Computed values

substitutional phosphorus on an tungsten site in a-W50Si20N30, average over sites by r2SCAN (remark: a learned potential made the glass) -> net Bader charge of P 0.56 e, P Bader volume 12.2 Å3, magnetic moment of the phosphorus atom, m(P) 0 Bohr magnetons, NN distance around P 1.74 angstrom
cubic rocksalt (B1) ZnO with lithium and boron substituting 4.17% and 4.17% of the cations, respectively, cell and ions relaxed to zero stress, single Zn44Li2B2O48 SQS cell by PBEsol (remark: the same calculation in r2SCAN+rVV10 missed its lab check) -> energy difference from the wurtzite phase, E − E_wurtzite 223.5 meV per formula unit
Pb in Fm-3m, cleavage on the (100) plane, cut between atomic planes 2.50 Å apart by r2SCAN -> unrelaxed separation energy at an opening displacement of 0.15 Å 0.016 J/m2, unrelaxed separation energy at an opening displacement of 0.3 Å 0.055 J/m2, unrelaxed separation energy at an opening displacement of 0.45 Å 0.110 J/m2, unrelaxed separation energy at an opening displacement of 0.6 Å 0.173 J/m2, unrelaxed separation energy at an opening displacement of 0.72 Å 0.225 J/m2, unrelaxed separation energy at an opening displacement of 0.8 Å 0.261 J/m2
CH3C(CH2)NCH2 adsorbed on Ni/Si-terminated NiSi(010) (axes b < a < c) by optB88-vdW//rev-vdW-DF2 (remark: the same calculation in rev-vdW-DF2 missed its lab check) -> surface binding energy of the adsorbate, E_b (negative if bound) -3.43 eV, ΔE_form with CH4, NH3 and H2 gases as the energy reference 2.00 eV
Ge in Fd-3m, ordered alloy with Sb on 1 of 16 Ge sites, neutral Ge15Sb cell of symmetry R3m, in tension along [111], other stresses relaxed by PBEsol -> true tensile stress at 15% strain 10.9 GPa, true tensile stress at 17.5% strain 11.6 GPa, true tensile stress at 18.6% strain 11.6 GPa, true tensile stress at 20% strain 11.5 GPa
cubic diamond (carbon), boron on a lattice site neighboring beryllium on a lattice site, charge 0, spin 1/2, about Cs symmetry, nucleus: C with 4 C at 1.52 to 1.56 Å, 1.52 Å from the atom with the most spin by HSE06 (remark: probably depends on the cell's size) -> smallest-magnitude principal component of the carbon-13 HFC tensor 0.70 MHz, principal ¹³C hyperfine coupling constant of intermediate magnitude -6.97 MHz, ¹³C hyperfine tensor eigenvalue with the largest absolute value -7.76 MHz, core-polarization contribution to the ¹³C isotropic hyperfine coupling constant -1.67 MHz
clean TiN(100) surface, C atom (bonded to 3 H and C) of intact adsorbed Si(nPr)(OMe)3, at a coverage of 0.56/nm² by PBEsol ΔSCF on r2SCAN+rVV10 geometries (remark: its lab check passed, but had no case like this; the hole is probably overscreened in this small cell) -> BE(C 1s) relative to the Fermi edge with single-line experimental calibration 286.11 eV
HfZrO4 in Pc, Sr on Hf's site next to W on Hf's site, an ordered alloy, in its lowest form at each charge by HSE06 (remark: the supercell may bias an open shell's anisotropy; not checked against measurements) -> thermodynamic transition level ε(0/-1) relative to the valence band maximum at a hydrostatic volumetric strain of -1.5% 3.460 eV, Fermi level above E_V at which the stable charge state changes between 0 and -1, with -2% biaxial strain in the (001) plane 3.419 eV, thermodynamic transition level ε(0/-1) relative to the valence band maximum, uniaxial stress along [100] giving -1% strain 3.405 eV, thermodynamic transition level ε(0/-1) relative to the valence band maximum, uniaxial stress along [100] giving +1% strain 3.484 eV
a-InGaZnO4 with 6.9 surface OH sites per nm², band of the Ga-O stretch of OH bonded to Ga (2 modes per cell) at the reacting site after the step O-HfCl3* + H2O → O-HfCl2(OH)* + HCl (earlier: HfCl4 binds at O-H and loses Cl as HCl), slab model with a cell area of 1.2 nm² by rev-vdW-DF2 (remark: one small patch, and a learned potential made the glass; other bonds also changed, which the equation doesn't show; the product may have lower forms) -> average length of the stretching bonds 1.825 angstrom
bare monoclinic-phase HfO2(-111), reaction AlMe2Cl → AlMeCl* + Me* (dissociative adsorption), computational cell spanning 1.31 nm^2 by r2SCAN+rVV10 (remark: other bonds change too) -> ΔZPE (adsorbed reactants → transition state) -0.04 eV, change in zero-point energy from the separated reactants to the transition state 0.03 eV, ZPE contribution to the product energy relative to the separated reactants 0.05 eV
bare hexagonal La2O3(0001), ordered monolayer of the phosphonic acid C18H39O3P (R-PO(OH)2 → RPO3H* + H*, R = octadecyl, H* on a surface anion), Γ = 2.99 molecules nm⁻², 2/cell by optB88-vdW on rev-vdW-DF2 geometries (remark: this kind of calculation missed its lab check; such changes were mostly too negative; protons moved, so the layer isn't quite the equation's product; includes a rearrangement of the surface) -> surface-dipole contribution to the work function change on coating (vacuum-level step, no band bending) -0.52 eV
amorphous InZnO_x (In/Zn = 2/1), In atom (bonded to 6 O; 3.37 Å from the defect) at an O vacancy (charge +2; the missing O was bonded to 3 In; nearest metals In at 2.0 Å, In at 2.0 Å, In at 2.2 Å, In at 3.4 Å and In at 3.4 Å) by r2SCAN (remark: not checked against measurements; a learned potential made the glass; without the cell's charged background, about 0.2 eV higher per unit of positive charge; with the core hole its sign may differ) -> In 1s binding energy shift in the initial-state approximation, relative to the In mean in the pristine film 0.07 eV, initial-state In 1s core-level binding energy shift relative to the same atom in the defect-free structure 0.14 eV
uncovered (110) face of molybdenum, band of the rock of CH3 bonded to Al (the lower in wavenumber of 2 such; one mode per cell) at the reacting site after the step AlHMe2 → AlMe2* + H*, slab model with a cell area of 1.1 nm² by PBEsol (remark: such values missed their lab check in r2SCAN+rVV10; the product may have lower forms) -> harmonic frequency ω 593 cm-1
ScF3(100) at its fivefold site, ligand transfer F* + SOCl2 → Cl* + SOFCl, which hands Cl to a top Sc atom (originally bonded to 5 F), 1.62 nm² cell by transition-state theory on RPBE//r2SCAN+rVV10 (remark: r2SCAN+rVV10 missed its lab check on barriers; a lower path may exist) -> log10 of the rate per vacant site in s⁻¹ for barrier crossing from the gas phase, 1 Torr and 150 °C -9.6, log10 of the rate per vacant site in s⁻¹ for barrier crossing from the gas phase, 1 Torr and 250 °C -7.7, log10 of the rate per vacant site in s⁻¹ for barrier crossing from the gas phase, 1 Torr and 350 °C -6.4, log10(k/s⁻¹) from the adsorbed state at 150 °C -0.6, log10(k/s⁻¹) from the adsorbed state at 250 °C 1.9, log10(k/s⁻¹) from the adsorbed state at 350 °C 3.6
reaction SiH4* → SiH3* + H* on Si-terminated MnP-type RhSi(011) (axes b < a < c) precovered with 4.4 CH2CHCH2 per nm², periodic surface cell of 1.58 square nanometres by optB88-vdW//rev-vdW-DF2 (remark: not checked against measurements) -> ΔE_rxn (species adsorbed separately) -0.62 eV
palladium monosilicide in Pnma, suspended (100)-oriented film, 1.68 nm in thickness,, slab of 24 atomic planes cleaved to leave Si 0.97 Å above the underlying Pd plane on each face, conduction along [001] at 300 K by r2SCAN (remark: not checked against measurements) -> ballistic conductance per unit width at E − E_F = -0.2 eV 7.53 G₀/nm, ballistic conductance per unit width at E − E_F = -0.1 eV 8.45 G₀/nm, ballistic conductance per unit width at E − E_F = +0.1 eV 6.96 G₀/nm, ballistic conductance per unit width at E − E_F = +0.2 eV 6.34 G₀/nm